| Compound | Space group | Theory | Mean width of the phonons, as a share of their frequency, in PBEsol at 300 K [%] | Lattice thermal conductivity in its worst direction at 300 K by the Boltzmann equation in PBEsol [W/(m K)] | Ratio of the best direction's lattice thermal conductivity to the worst's at 300 K by the Boltzmann equation in PBEsol | Lattice thermal conductivity in its best direction at 300 K by the Boltzmann equation in PBEsol [W/(m K)] | Free path beyond which half of the heat is carried at 300 K by the Boltzmann equation in PBEsol [nm] | Mean lattice thermal conductivity with one isotope of each element at 300 K by the Boltzmann equation in PBEsol [W/(m K)] |
|---|---|---|---|---|---|---|---|---|
| 2H-YCuO2 | P63/mmc | GGA-PBEsol | 2.1 | 16.00 | 1.29 | 20.66 | 145.0 | 17.79 |